{"compound": "SrTeS₂", "space_group": "C2/c", "method": "r2SCAN with spin–orbit coupling", "remark": "The undoped crystal's own electrons and holes change the coefficient by 10 μV/K or more up to 10¹⁹ per cm³ at 900 K, and the second set's often at heavier doping and lower temperature too. Those values, of which some even have their sign reversed, hang on the gap, and on giving electrons and holes the same relaxation time. r2SCAN usually makes a gap too narrow. HSE06 gives these bands a gap of 1.45 eV", "intrinsic Seebeck coefficient at 600 K with DOS scattering [μV K⁻¹]": -762, "intrinsic Seebeck coefficient at 900 K with DOS scattering [μV K⁻¹]": -512}
{"compound": "BaMnH₉", "space_group": "P6₃/mmc", "method": "r2SCAN meta-GGA", "vibrational Helmholtz free energy at 50 K [meV per atom]": 175, "vibrational Helmholtz free energy at 100 K [meV per atom]": 173, "vibrational Helmholtz free energy at 200 K [meV per atom]": 167, "vibrational Helmholtz free energy at 298 K [meV per atom]": 156, "vibrational Helmholtz free energy at 600 K [meV per atom]": 102, "vibrational Helmholtz free energy at 1000 K [meV per atom]": -9}
{"compound": "YAgZrS4", "space_group": "Imma", "method": "r2SCAN meta-GGA", "wavenumber of the most intense infrared band [cm^-1]": 141, "integrated IR intensity (strongest peak) [km/mol]": 1170, "total IR intensity [km/mol]": 4139, "highest polar LO phonon frequency [cm^-1]": 352}
{"compound": "PbBi₂Po₂S₂", "space_group": "R-3m", "method": "r2SCAN+rVV10", "rms displacement of Pb along c at 298 K [Å]": 0.116, "root-mean-square displacement of lead perpendicular to the c axis at 298 K [Å]": 0.121, "rms displacement of Bi along c at 298 K [Å]": 0.132, "root-mean-square displacement of bismuth perpendicular to the c axis at 298 K [Å]": 0.114, "rms displacement of Po along c at 298 K [Å]": 0.115, "root-mean-square displacement of polonium perpendicular to the c axis at 298 K [Å]": 0.108}